Simulation summary

GGA-PBEsol run on lateral Th diffusion within the coincidence-lattice interface of Ir(111) on Ti-terminated TiN(111), coincidence-site match of 16:13 surface cells, θ = 13.9°, TiN strain 0.8%, 0.8% (remark: the same calculation in r2SCAN missed its lab check; an idealized interface) finished: activation energy including any defect formation (along [-101]) = 3.15 eV, activation energy including any defect formation (along [1-21]) = 3.15 eV, activation energy in the easiest direction minus the bulk's = -0.23 eV, activation energy in the easiest direction minus the bulk's, plus the segregation energy = -0.95 eV
GGA-PBEsol run on N diffusion along the coincidence interface of Ru(0001) with Si-terminated 3C-SiC(111), matched at 4:3 surface cells, rotated by 30°, SiC strained by 1.4% and 1.4% (remark: the same calculation in r2SCAN missed its lab check; an idealized interface) finished: activation energy including any defect formation (along [2-1-10]) = 1.66 eV, activation energy including any defect formation (along [01-10]) = 1.66 eV, activation energy in the easiest direction minus the bulk's = 0.59 eV, activation energy in the easiest direction minus the bulk's, plus the segregation energy = -1.06 eV
GGA-PBEsol run on In diffusion along the Σ7 (21-30)[0001] symmetric tilt grain boundary in hcp Ru (remark: the same calculation in r2SCAN missed its lab check) finished: activation energy including any defect formation (along [0001]) = 3.73 eV
GGA-PBEsol run on Cl diffusion along the Σ11 (113)[1-10] symmetric tilt grain boundary in bcc Mo (remark: the same calculation in r2SCAN missed its lab check) finished: activation energy including any defect formation (along [1-10]) = 0.95 eV, activation energy including any defect formation (along [33-2]) = 3.52 eV, activation energy in the easiest direction minus the bulk's = -2.22 eV, activation energy in the easiest direction minus the bulk's, plus the segregation energy = -4.49 eV